First-principles data

formula  space group  system  theory  remark  result  measured
RbKAu2Se2  Amm2  -  DFT (r2SCAN)  -  mean electronic relative permittivity 4.484; long-wavelength refractive index (mean over directions) 2.118  -
K2Ag2Cd2Se3S  P1  -  DFT (PBEsol)  -  mean electronic relative permittivity 5.502; long-wavelength refractive index (mean over directions) 2.346  -
Cs4Na3LiSe4  I-42m  -  DFT (PBEsol)  -  mean electronic relative permittivity 4.306; long-wavelength refractive index (mean over directions) 2.075; birefringence (extraordinary less ordinary index) -0.021  -
YSc2InN4  Pmmm  -  DFT (PBEsol)  doubtful  mean electronic relative permittivity 10.64; long-wavelength refractive index (mean over directions) 3.262  -
2H-BaNiO3  P63/mmc  -  DFT (LDA)  doubtful  mean electronic relative permittivity 6.205; long-wavelength refractive index (mean over directions) 2.491  -
Mg5ZnTe2SSe3  P1  -  DFT (r2SCAN)  -  mean electronic relative permittivity 4.799; long-wavelength refractive index (mean over directions) 2.191  -
Rb2LiAgThO4  Cm  -  DFT (PBEsol)  -  mean electronic relative permittivity 4.077; long-wavelength refractive index (mean over directions) 2.019  -
cesium dichloroiodide  P6_3/mmc  fixed RbICl2 cell  DFT (r2SCAN)  -  mean electronic relative permittivity 2.556; long-wavelength refractive index (mean over directions) 1.599; birefringence (extraordinary less ordinary index) 0.399  unstrained CsICl2 (R-3m): refractive index 2.15 (at 589 nm, along c)